According to r2SCAN+rVV10, AgBiTe2 (silver bismuth telluride) in R-3m has an average Bader volume of Ag of 20.9 Å^3, an average Bader volume of Bi of 26.7 Å^3 and an average Bader volume of Te of 34.2 Å^3. At the r2SCAN meta-GGA level, PtSiSb in Pbca shows an average Bader volume of Pt of 22.5 Å^3, an average Bader volume of Si of 13.4 Å^3 and an average Bader volume of Sb of 22.6 Å^3. At the r2SCAN+U level, MoDySr2O6 in P2_1/c shows an average Bader volume of Sr of 16.5 Å^3, an average Bader volume of Dy of 13.0 Å^3, an average Bader volume of Mo of 9.2 Å^3 and an average Bader volume of O of 14.0 Å^3. At the r2SCAN meta-GGA level, Y2Ni4GaSi3 in P-4m2 shows an average Bader volume of Y of 14.3 Å^3, an average Bader volume of Ni of 14.9 Å^3, an average Bader volume of Ga of 14.3 Å^3 and an average Bader volume of Si of 15.7 Å^3. According to r2SCAN+rVV10, Bi2MgLa in P4/mmm has an average Bader volume of La of 24.1 Å^3, an average Bader volume of Mg of 11.5 Å^3 and an average Bader volume of Bi of 40.6 Å^3. According to r2SCAN meta-GGA, Ru2UAc in R-3m has an average Bader volume of Ac of 28.4 Å^3, an average Bader volume of U of 22.5 Å^3 and an average Bader volume of Ru of 23.5 Å^3. According to r2SCAN meta-GGA, Ga2Rh2Ca in I4/mmm has an average Bader volume of Ca of 13.8 Å^3, an average Bader volume of Rh of 21.5 Å^3 and an average Bader volume of Ga of 16.9 Å^3. At the r2SCAN+rVV10 level, CuAsCl in R-3m shows an average Bader volume of Cu of 14.0 Å^3, an average Bader volume of As of 22.4 Å^3 and an average Bader volume of Cl of 25.5 Å^3.